| Crystal | Space group | Theory | Result |
|---|---|---|---|
| NiTiSnS3 | P21/m, No. 11 | HSE06 | computed minimum direct energy gap 0.58 eV; computed band gap including spin-orbit coupling 0.55 eV; computed min. direct gap (incl. SOC) 0.58 eV |
| Ni2Si | Pmmn, No. 59 | r²SCAN | Re εr at 633 nm wavelength -1.9; imaginary part of the dielectric function at 633 nm 20 |
| La3CoBi | I4/mcm, No. 140 | r2SCAN+rVV10 | ε2^inter(3 eV) 16; ε2^inter(5 eV) 8.3 |
| PdGa6Ge2 | P-62m, No. 189 | r²SCAN | reflectance at 450 nm 79 %; reflectance at 550 nm 77 %; reflectance at 633 nm 78 %; reflectance at 650 nm 79 % |
| Gd3NiGa5 | P-62m, No. 189 | r²SCAN | Vzz at the Gd nucleus -10.3 ×10²¹ V/m²; η of the EFG at Gd 0.04; modulus of the gadolinium nuclear quadrupole coupling e²Qq/h 315 MHz; highest Gd NQR frequency 158 MHz; Vzz at the Ni nucleus 3.10 ×10²¹ V/m²; η of the EFG at Ni 0.02 |
| RhCu3Al6 | P3m1, No. 156 | r²SCAN | C11 234 GPa; C12 84.3 GPa; C13 50.5 GPa; C33 307 GPa; C44 79.6 GPa; C14 6.3 GPa |
| BiIn3Te6 | P21/m, No. 11 | r2SCAN+rVV10 | mean atoms-in-molecules (AIM) basin volume for Bi 28.6 Å^3; mean atoms-in-molecules (AIM) basin volume for In 21.8 Å^3; mean atoms-in-molecules (AIM) basin volume for Te 39.2 Å^3 |
| CrSnTaO6 | P-31c, No. 163 | r2SCAN+U | mean Cr spin magnetic moment including the spin polarization it induces 3 μB |